Calculated properties

Crystal & System & Functional & Remark & Coverage-induced shift of the proposed path's energy maximum (vs. clean surface, gas-phase reference) [eV] \\
\hline
O$_{2}$(ad) → 2 O(ad) on the MeCp-precovered Ir(211) surface, 1.6 MeCp per nm² & surface cell area 1.82 nm² & rev-vdW-DF2 & this method missed its lab check on clean surfaces' barriers; no saddle was found on the path; the clean surface's value is doubtful; the clean surface's cell may differ in width & -0.10 \\